Calculated properties

tetragonal Yb7Ni4InGe12 in P4/m; DFT (r2SCAN); EFG tensor eigenvalue V_zz for Ni: -2.78 ×10²¹ V/m²; Ni-site field-gradient asymmetry parameter: 0.43; magnitude of the Ni quadrupole coupling constant: 10.9 MHz; highest ν_NQR(Ni): 5.61 MHz; EFG tensor eigenvalue V_zz for In: -9.09 ×10²¹ V/m²; In-site field-gradient asymmetry parameter: 0.00
tetragonal Li2BaSnTe4 in I-42m; r2SCAN+rVV10 shifted to the HSE06 gap; refractive index extrapolated to infinite wavelength: 2.61; optical permittivity ε_opt: 6.80; n(589 nm): 2.98; optical anisotropy Δn in the long-wavelength limit: 0.094; optical anisotropy Δn (589 nm): 0.156; energy at which direct absorption first reaches 1 per micrometre: 2.22 eV
Ca2Cu5Zn5 in Pmmm; DFT (r2SCAN); reflectance dip wavelength: 400 nm; reflectivity at the dip wavelength: 38 %
monoclinic BiAlS in C2/m; hybrid DFT (HSE06); calculated energy band gap: 0.00 eV
monoclinic Cs2TlYBr6 in P2_1/c; r2SCAN shifted to the HSE06 gap + SOC; RI at 589 nm (vibration direction 11° from a): 1.87; index of refraction at 589 nm for light polarized 44° from the c-axis: 1.88; n (E ∥ b, λ = 589 nm): 1.89
tetragonal ZrCoAs2 in P4/nmm; DFT (r2SCAN); bare plasma frequency ω_pl: 3.97 eV; rms band velocity at the Fermi level: 5.70 ×10⁵ m/s; bulk resistivity × electron mean free path: 19.5 ×10⁻¹⁶ Ω m²; ħω_p,min: 2.13 eV; max. plasma freq.: 4.62 eV; figure of merit ρλ along the optimal transport axis: 14.9 ×10⁻¹⁶ Ω m²
tetragonal LaPd8Au4 in I4/mmm; DFT (r2SCAN); 400–700 nm absorption cross section per volume of a sphere in water in the small-particle limit: 15 μm²/μm³; 700–1350 nm absorption cross section per volume of a sphere in water in the small-particle limit: 5.3 μm²/μm³
rhombohedral YbSbO3 in R-3; DFT (r2SCAN); ρ: 7.55 g cm⁻³
tetragonal NbNi15Al4 in P4/mmm; DFT (r2SCAN); spontaneous magnetization: 0.14 T; Fermi-level spin polarization: -64 %
tetragonal Rb4Np3O10 in I4/mmm, 237Np Mössbauer spectrum; DFT (r2SCAN); ⟨δ⟩ relative to NpAl2: -42 mm/s
tetragonal Mg3Ag4Ge in I4/mmm; DFT (r2SCAN); interband contribution to ε_2 at 0.5 eV: 63; interband contribution to ε_2 at 0.75 eV: 45; interband contribution to ε_2 at 1 eV: 29; interband contribution to ε_2 at 1.25 eV: 30; interband contribution to ε_2 at 1.5 eV: 30; interband contribution to ε_2 at 2 eV: 21
trigonal Rb3KMn2Cl8 in P-3m1; r2SCAN+U+rVV10; 4p orbital population per Rb atom (occupied states): 6.0; centre of gravity of the occupied Rb 4p states with respect to the top of the valence band: -9.51 eV; 3p orbital population per K atom (occupied states): 6.0; centre of gravity of the occupied K 3p states with respect to the top of the valence band: -11.64 eV; 3d orbital population per Mn atom (occupied states): 5.2; centre of gravity of the occupied Mn 3d states with respect to the top of the valence band: -2.25 eV
cubic Yb6Cu23 in Fm-3m; DFT (r2SCAN); enthalpy of formation: -0.15 eV atom⁻¹
orthorhombic Ti3Mo2Si3 in Amm2; DFT (r2SCAN); d_NN(Mo–Si): 2.51 Å; NN Ti–Ti separation: 2.51 Å; d_NN(Ti–Si): 2.55 Å
monoclinic Na3SmDy2Se6 in C2/m; hybrid DFT (HSE06) (remark: 4f levels left out); calculated energy band gap: 2.58 eV
tetragonal LaCrFeC2 in I-4m2; DFT (r2SCAN); La 5d partial density of states at the Fermi level per eV per La atom: 0.44; La 4f partial density of states at the Fermi level per eV per La atom: 0.093; Cr 3d partial density of states at the Fermi level per eV per Cr atom: 0.57; Fe 3d partial density of states at the Fermi level per eV per Fe atom: 0.71; C 2p partial density of states at the Fermi level per eV per C atom: 0.13